DFT results

* amorphous SiO2 (1.4 free OH nm⁻²), one impact of a neutral 5 eV H atom, incident along the normal, aimed at a point 0.1 Å from the highest Si atom, on a line that passes 1.28 Å from O at the top and 1.96 Å from H 0.1 Å above the top, slab at 0 K: r2SCAN molecular dynamics (remark: one trajectory, not a mean; a learned potential made the glass) greatest depth of the H (below the host's highest atom, negative above it) -0.14 Å, closest approach of the projectile to any H atom 2.03 Å, closest approach of the projectile to any O atom 1.41 Å, closest approach of the projectile to any Si atom 1.13 Å, greatest recoil energy of any of the slab's O atoms 0.21 eV, greatest recoil energy of any of the slab's Si atoms 0.22 eV